[r2SCAN meta-GGA] amorphous Ga-Zn oxide (Ga:Zn = 5:1), O atom (bonded to 3 Ga; 2.90 Å from the defect) at an O vacancy holding one H (charge +1; as H on metal; the missing O was bonded to 3 Ga; nearest metals Ga at 1.8 Å, Ga at 2.3 Å, Ga at 3.1 Å, Zn at 3.1 Å and Ga at 3.5 Å) (remark: not checked against measurements; a learned potential made the glass; without the cell's charged background, about 0.2 eV higher per unit of positive charge; with the core hole its sign may differ): ΔEB(O 1s, initial state) with respect to the pristine-film O average = 0.62 eV, ΔEB(O 1s, initial state) with respect to the same site in the defect-free cell = 0.10 eV
[GGA-PBEsol] SiC [P63mc], 6H polytype, in shear on (10-10) along [-12-10], other stresses relaxed: true shear stress τ at γ = 21% = 30.4 GPa, true shear stress τ at γ = 24.5% = 31.8 GPa, true shear stress τ at γ = 28% = 32.3 GPa, true shear stress τ at γ = 31.5% = 31.8 GPa, true shear stress τ at γ = 35% = 30.1 GPa
[optB86b-vdW on r2SCAN geometries] Ni₂Al₃ [P3̄m1], Be_{Ni} center (remark: not checked against measurements): defect formation energy of dissolved Be, chemical potentials fixed by bulk Be and bulk Ni = 1.38 eV
[r2SCAN meta-GGA] hexagonal lanthana [P3̄m1], Vac_{O}–Zr_{La} center, charge +1, on the O site with 6 La at 2.73 Å, atom: O with 1 Zr at 2.05 Å and 3 La at 2.43 to 2.47 Å, 2.1 Å from the defect: net Bader charge on O in the ground state = -1.36 e, O Bader charge variation ΔQ with respect to the perfect lattice = 0.00 e
[GGA-PBEsol] InGaZnO₄ (amorphous, surface OH: 6.9 nm⁻²), band of the O-H stretch of OH bonded to Ga (mixed with the O-H stretch of OH bonded to In and Zr; one mode per cell) at the reacting site after the step O-ZrCl3* + H2O → O-ZrCl2(OH)* + HCl (earlier: ZrCl4 binds at O-H and loses Cl as HCl), 1.2 nm² per periodic cell (remark: not checked against measurements; one small patch, and a learned potential made the glass; other bonds also changed, which the equation doesn't show; the product may have lower forms; rough, from few k-points): infrared band strength per cell, summed over the two in-plane axes = 3.5 km/mol
[TASK on r2SCAN geometries] Zn₂SnO₄ (P₄₁₂₂) doped with 1.5×10^21 cm^-3 Sb on Sn sites (12.5% substitution), periodically repeated neutral dopants, lattice constants fixed at the undoped r2SCAN values, no SOC (remark: the same calculation in HSE06 missed its lab check): computed host band gap change from the same number of free electrons alone (jellium countercharge, no dopant atoms) = -0.055 eV, optical band gap widening (undoped host, same electron concentration, jellium background) = 1.244 eV, conductivity effective mass of the undoped host with an equal electron concentration in jellium = 0.481 mₑ, bare plasma frequency ωp of the dopant-free host with equally many electrons in jellium = 2.10 eV
[HSE06 hybrid DFT] alpha-quartz silicon dioxide, Sn_{Si}–Hf_{Si} center, charge -1, spin 1/2, about C1 symmetry, nucleus: Hf with 4 O at 1.87 to 1.94 Å, part of the defect, 3.49 Å from the atom with the most spin (remark: a lower, rearranged state exists): net unpaired spin inside the atomic Voronoi polyhedron = 0.002 electrons, d-orbital spin population in the atom's PAW sphere = 0.001 electrons
[HSE06 on r2SCAN geometries] amorphous InGaO_x (In/Ga = 1/1), O atom (bonded to 2 In and 1 Ga; 3.80 Å from the defect) at an O vacancy (charge 0; the missing O was bonded to 2 In and 2 Ga; nearest metals Ga at 1.3 Å, In at 1.9 Å, In at 2.2 Å, Ga at 2.6 Å and Ga at 3.6 Å) (remark: such values missed their lab check; a learned potential made the glass): NQCC C_Q for ¹⁷O = 3.66 MHz
[one-shot HSE06 on r2SCAN+rVV10 orbitals and geometries] anatase TiO₂ (101) (bulk I41/amd, free-standing slab, 6 cation layers), p(2×1), clean surfaces, 2 substitutional Al at Ti sites with 1 O vacancy per 39 Å² cell, dopants in the surface cation layer (remark: not checked against measurements; the k-mesh can miss a band edge): ionisation potential of the dopant-side surface = 7.89 eV, energy from the valence band maximum to the vacuum level at the far face = 8.40 eV
[PBE0-D3(BJ)//ωB97X-D3(BJ)] the gas-phase insertion Ti(CH3)Cl3 + SiF2 → Ti(SiClF2)(CH3)Cl2 (remark: the same calculation in ωB97M-V missed its lab check on transition metals' reaction enthalpies): heat of reaction ΔH at 298 K = -56.0 kJ mol⁻¹
[r2SCAN meta-GGA] interstitial O near the interface of Al2O3 on cation-terminated In0.5Ga0.5As(001), 0.7 Å into the In0.5Ga0.5As from interface 2, the lower cation-terminated (001) face of In0.5Ga0.5As against Al2O3, bonded to 1 As + 1 In at charge +2, bonded to 1 Al + 1 Ga + 1 In at charge -2 (remark: one site in one model; one charge is only metastable; includes a wider rearrangement of the stack; the defect moves or rebonds away from this site; not converged with the cell's size; its depth differs with its charge; the same calculation in HSE06 missed its lab check): energy of the 0/-1 transition level relative to the valence-band edge of In₀.₅Ga₀.₅As = 0.56 eV
[RPBE ΔSCF on r2SCAN+rVV10 geometries] bare Co(0001), Cl atom (in Cl2Mo; bonded to Mo, and to Co of the surface; one of 2 alike) of the adsorbed product of the step MoCl3* → MoCl2* + Cl* (earlier: MoCl5 dissociates at its bond to Cl, then the fragment gives Cl to the face), coverage 1.19 per nm² (remark: not checked against measurements; the product may have lower forms): Cl 2p3/2 BE shift (after adding the work function of the surface without adsorbates, reference: Cl attached to H in HCl vapor) = -3.96 eV